Calculated properties

rhombohedral diantimony tritelluride
functional: PBEsol+D3(BJ)
calculated highest occupied to lowest unoccupied eigenvalue gap: 0.184 eV

CoCu (space group P-3m1)
functional: MACE-MPA-0 (machine-learned potential)
Hill-averaged shear modulus GH: 62.97 GPa
E_Hill: 166.8 GPa
C11: 261.4 GPa
C12: 136.0 GPa
C13: 87.11 GPa
C33: 284.4 GPa

yttrium orthoniobate (YNbO4) (space group P21)
functional: r²SCAN
calculated largest gap near EF: 3.229 eV
calculated highest occupied to lowest unoccupied eigenvalue gap: 3.229 eV
expt.: YNbO4 (C2/c): optical gap = 4.3 eV (luminescence excitation spectrum)

ordered InSe0.75S0.25 (space group Pm)
functional: GGA-PBEsol
bulk elastic modulus: 32 GPa